Computed values

Crystal, Symmetry, System, Method, Remark, Result
BeAl₂O₄, "Fd3̄m, cubic", compare: structure, PBEsol against the same structure, -, energy in PBEsol above the lower structure in its try's report 51 meV per atom
LiMg2AlS4, Pmn21, -, r²SCANh, -, net magnetic moment 0.00 μB/atom
Na₇Cr₂Cl₁₁, "C2, monoclinic", -, r²SCAN+U, the magnetic order is undecided, largest atomic moment 3.45 μB; magnetisation 0.20 T; lead of parallel spins over the best other order 0.0 meV per magnetic atom
thortveitite-type Mg₂As₂O₇, "C2/m, monoclinic", -, PBE, -, net magnetic moment 0.00 μB/atom
LuBiV₂O₈, "I4̄m2, tetragonal", -, HSE06, -, calculated band gap 3.87 eV
La₂O₂(CO₃), "Imm2, orthorhombic", -, r²SCAN, -, formation energy -2.87 eV/atom
CaAl₂SiO₆, "P2₁/c, monoclinic", -, DD-r²SCANH, -, excess of the least direct gap over the band gap by DD-r2SCANH 0.00 eV
NaFe2As2, I4/mmm, -, PBE, -, density 5.24 g/cm³; energy above competing phases 22 meV/atom; cohesive energy 3.62 eV/atom; states at Fermi level 0.58 per eV per atom
CrC2O4, C2/m, "double counting: following, kelvin: 600", "PBEsol+DMFT at 600 K, paramagnetic", -, gap of the paramagnet by DMFT 2.4 eV; paramagnet's largest lasting local moment along one axis by DMFT 3.9 μB; largest instantaneous local moment along one axis by DMFT 3.99 μB
Ba2Ga2Rh2F3, P4/nmm, -, r²SCAN, -, volume 19.0 Å³/atom
RbScCl3, P63/mmc, -, r²SCAN+rVV10, the magnetic order is undecided, largest atomic moment 0.12 μB; magnetisation 0.02 T; size of the spin polarisation at Fermi level 52 %; lead of parallel spins over the best other order -2 meV per magnetic atom
YSeF, P63/mmc, -, r²SCAN, -, density 4.18 g/cm³; energy above competing phases 81 meV/atom; cohesive energy 5.65 eV/atom
MnFe₃B, "Cmcm, orthorhombic", -, r²SCAN, -, formation energy -0.15 eV/atom
Ag₂GeBr₆, "R3̄, rhombohedral", -, r²SCAN+rVV10, -, net magnetic moment 0.00 μB/atom
MgCuAl, "Cmcm, orthorhombic", -, r²SCAN, -, density 4.09 g/cm³; energy above competing phases -14 meV/atom; cohesive energy 3.28 eV/atom; states at Fermi level 0.19 per eV per atom
LaZrSe₂, "R3̄m, rhombohedral", -, r²SCAN, -, shear modulus 37 GPa; Young's modulus 97 GPa